DFT results

Calculations on Al4ZrNbO10 (Amm2, #38) with r²SCAN yield an E_form of -3.22 eV atom⁻¹.
Calculations on HfSn3S6Se2 (P3m1, #156) (-1.5% biaxial strain in the (10-10) plane) with rev-vdW-DF2 yield a mean atomic volume of 23.1 Å³/atom.
With r²SCAN, we obtain for L10 FePd a mean atomic volume of 13.7 Å³/atom.
Calculations on Mo3Se2S2Te2 (Cm) (at 4.5 GPa) with Hartree-Fock (remark: doubtful: the k-points may have missed a band edge, or a crossing of bands) yield a theoretical energy gap of 5.25 eV.
With MEAM (force field), we obtain for MnFe3Ni8 (Fmmm, #69) a compression modulus of 179 GPa.
Calculations on LaZrPd6 (P4/mmm, #123) (-0.75% uniaxial strain along [100]) with rSCAN yield a theoretical energy gap of 0.00 eV.
With r2SCAN+D3(BJ), we obtain for ordered SnTaS0.5Se3.5 (P3m1, #156) (-1.6% biaxial strain in the (0001) plane) an a-axis lattice constant of 3.590 Å, a length of lattice vector c of 25.05 Å, a D_calc of 7.035 g cm⁻³, a mean NN distance of 2.613 Å, a min. Se–1NN distance of 2.611 Å and a longest center-to-vertex distance in the Se coordination polyhedron of 2.651 Å.
With B1WC, we obtain for In4Bi2Se9 (P-1) a theoretical energy gap of 1.28 eV.
With r2SCAN+D3(BJ), we obtain for IrSnTe4 (P2/m, #10) a DOS near EF (about ±0.2 eV) of 0.340 states/eV per atom, a G_Hill of 28.30 GPa, a Young's modulus E in the Hill approximation of 71.90 GPa, a VRH Poisson's ratio of 0.271, a polycrystalline P-wave velocity of 3.279 km/s and a shear sound speed (polycrystalline) of 1.839 km/s.
Calculations on beta-Mo2N (+2.4% uniaxial strain along [110]) with LDA yield a DOS near EF (about ±0.2 eV) of 0.705 states/eV per atom.
Calculations on Al4SiC4 (P63mc) with HSE06 yield an a-axis lattice constant of 3.269 Å, a length of lattice vector c of 21.67 Å, a D_calc of 3.047 g cm⁻³, a mean NN distance of 1.934 Å, a min. Al–1NN distance of 1.907 Å and a longest center-to-vertex distance in the Al coordination polyhedron of 2.142 Å. Experiment gives it a = 3.277, c = 21.676 Å (8H, X-ray diffraction) and a density of 3.03 g/cm³ (hexagonal).
Calculations on SiIBr2 (C2/m) with LDA yield a me* of 1.05 m0.